DFT results

crystal & case & method & remark & result \\
\hline
amorphous ternary oxide containing indium and zinc in a mole ratio of 1 to 2 & O atom (bonded to 2 In and 2 Zn at 1.98 to 2.36 Å), pristine structure from quench run 7 & LAK on r2SCAN geometries & such values missed their lab check; a learned potential made the glass & electric quadrupole coupling constant C_Q of the O-17 nucleus 2.73 MHz \\
a-In–Ga–Zn–O with cation ratio In:Ga:Zn = 2:1:3 & O atom (neighbours Zn at 1.83 Å (which has 4 O), Zn at 1.87 Å (4 O), In at 2.08 Å (5 O)), pristine structure from quench run 7 & LAK ΔSCF on r2SCAN geometries & not checked against measurements; a learned potential made the glass & O 1s core-level shift (CLS) from the mean O binding energy in the pristine film -0.65 eV \\
Ge & vacancy complexed with substitutional sulfur, lowest formation energy configuration for each q & DFT-HSE06 & - & relaxation volume in charge state -1 with the Fermi level at the valence band maximum -16.8 Å3; charge-state -1 relaxation volume, Fermi level pinned to the conduction band edge -25.0 Å3; lowest (most negative or least positive) strain derivative of the formation energy among defect orientations, (001) biaxial tension, charge state -1, Fermi level at the valence band maximum 76 meV/%; (dE_f/dε_∥)_max over orientations, (001) biaxial strain, tension positive, q = -1, E$_F$ = E$_{VBM}$ 145 meV/%; strain derivative of the defect formation energy for uniaxial stress along [110] (tensile strain positive), charge state -1, E$_F$ at the VBM, minimum over defect orientations 8 meV/%; maximum strain derivative of the defect formation energy over orientations, uniaxial tension along [110], charge state -1, Fermi level at the VBM 134 meV/% \\
OH⁻-induced rupture of the Si–F bond of Si(OH)$_3$-F in aqueous media & 6 extra explicit H2O, [etchant] = 1 M, associative alternative to the lowest pathway found & r2SCAN-D4/SMD//B3LYP-D4 & this method missed its lab check & activation free energy at 25 °C (largest rise from the reactants or any earlier minimum) 54.9 kJ mol⁻¹ \\